With r²SCAN on HSE06 geometries, we obtain for Cr on Hf's site in HfZrO4 (space group Pc) (polar orthorhombic phase, Hf and Zr in alternate (001) planes, charge -1, spin 3/2, about C1 symmetry, nucleus: Cr with 6 O at 1.94 to 2.21 Å, part of the defect and with the most spin) (remark: not checked against measurements) an eQV_zz/h at the ⁵³Cr nucleus of -7.06 MHz.